1. amorphous In-Zn oxide (In:Zn = 2:1), O atom (bonded to 4 Zn; 2.73 Å from the defect) at interstitial H (charge -1; as H on metal; nearest metals Zn at 1.6 Å, Zn at 2.2 Å, Zn at 2.7 Å, In at 2.8 Å and Zn at 3.0 Å): LAK on r2SCAN geometries (remark: such values missed their lab check; a learned potential made the glass; usually not the lowest form at this charge; includes a lasting rearrangement of the glass; the sign means little, as η is near 1) electric quadrupole coupling constant C_Q of the O-17 nucleus -1.57 MHz